Calculated properties

Q: What does r2SCAN+rVV10 give for HfNZr2 (Cmc2_1) (partner: GaN(10-10), face: (0 2 1))?
A: The interfacial adhesion work with GaN(10−10) computed using r2SCAN+rVV10 is 3.82 J m-2 and the wetting ratio with the (10−10) surface of GaN calculated using r2SCAN with rVV10 nonlocal correlation is 0.79.

Task: estimate the r2SCAN result for InNbO3 (R-3).
Answer: volume per atom 18 Å^3/atom